Calculated properties

Compound  Symmetry  System  Functional  E_form [eV per atom]
Mo5S12  C2, no. 5  without spin polarization  rev-vdW-DF2  -0.38
Cu2ZnGeTe3S  Cm, no. 8  -  r2SCAN+rVV10  -0.27
CoMnTa2Te4  Pmn2_1, no. 31  -  r2SCAN+rVV10  -0.33
Zn2GeN2  Pm, no. 6  -  r²SCAN  -0.22
Cu5AlO3S  P4mm, no. 99  -  r2SCAN+rVV10  -0.83
Sb2As2Se3  R-3m, no. 166  -  r2SCAN+D4  -0.15
Sn2VO3(BO3)  P2_1/c, no. 14  -  r2SCAN+rVV10  -2.10
Ba6AuScHf4O18  Immm, no. 71  -  r²SCAN  -3.20